Task: estimate the MACE-MPA-0 (machine-learned potential) result for a V(Cd)^0 center (site 2 of 2) in Cd2Zn5S6Te [#160] (42-atom supercell, elemental reference states).
Answer: formation energy E_f 2.77 eV

Q: What does AM05 give for a Mg(Ca)^0 center in Ca3Mg2Au3 [#193] (32-atom supercell, elemental reference states) (remark: doubtful: it includes the strain energy of another functional's geometry)?
A: The formation energy E_f is 0.50 eV.

Q: What does MACE-MPA-0 (machine-learned potential) give for a Pd(In) center in InSb-I (substitution level 1/16)?
A: The substitution energy E_sub is 0.04 eV.

Task: estimate the r2SCAN-L result for Ti3Ru [#123] (remark: doubtful: it includes the strain energy of another functional's geometry).
Answer: E_f -0.36 eV per atom

Task: estimate the r2SCAN+SOC result for AuCu2(110) surface [#139] (10.8 Å thick film).
Answer: electronic DOS in a window of about ±0.2 eV centered on the Fermi energy 0.326 states/eV per atom

Q: What does HISS give for a Pb(Ge) center in wurtz-stannite Ag2CdGeS4 (substitution level 1/4)?
A: The calculated widest band gap in the vicinity of the Fermi level is 1.905 eV and the calculated occupied-unoccupied gap is 1.905 eV.
When undoped Ag2CdGeS4 (orthorhombic, Pna2_1, Pna21) is measured, the band gap is 2.32 eV.

Task: estimate the rVV10 result for a neutral Hf vacancy (next to 4 S and 2 Se) in Hf3TiS2Se6 [C2/m] (36-atom cell, from the pure elements).
Answer: formation energy E_f 6.85 eV

Q: What does r²SCAN give for Cr3Fe3GeAs2(10-10) surface [#189] (15.3 Å thick film) (remark: doubtful)?
A: The surface energy γ is 1.31 J m-2.